crystal  space group  system  method  remark  result
Ge$_7$Si$_4$Sn$_3$  R3m  +0.5% biaxial strain in the (0001) plane  GFN1-xTB (tight binding)  -  cell volume per atom 25 Å³ per atom
FePd$_6$Pt  P4/mmm  -  SevenNet-l3i5 (machine-learned potential)  -  c$_{44}$ 82.54 GPa
GeSe$_2$Sn  -  2D sheet  revTPSS  -  effective mass of electrons 0.18 m_0
fluorite-type cobalt disilicide  -  +2.4% biaxial strain in the (001) plane, other dimensions held  PBE  without LO-TO splitting  maximum zone-center phonon frequency (no LO-TO splitting) 308 cm-1
O$_6$PbSnSrZr  P4/mmm  -  PBEsol  -  calculated energy gap 2.0 eV
W2SSe3  -  sheet  PBE  -  calculated energy gap 1.6 eV
Sn3Se2Te  P-3m1  -  PBE  -  ΔE$_f$ -0.4 eV atom⁻¹
Co$_8$CuMoNb$_2$  P-4m2  -  MACE-MPA-0 (machine-learned potential)  -  Voigt–Reuss–Hill shear modulus 77.77 GPa; E$_{Hill}$ 207.2 GPa; c$_{11}$ 313.1 GPa; c$_{12}$ 140.5 GPa; c$_{13}$ 162.7 GPa; c$_{33}$ 290.2 GPa